Calculated properties

compound; symmetry; system; functional; bulk modulus [GPa]
trigonal BeZn3S4; P3m1, #156; -; GGA-PBE; 81
monoclinic PtPdNi2Ge4; Pm, #6; -; SevenNet-l3i5 (machine-learned potential); 140
Ba2AlTaO6; Fm-3m; started as Fm-3m; r2SCAN+D3(BJ); 182
cubic RhAl (rhodium aluminide); Pm-3m, #221; in the unit cell of NiAl; LDA; 375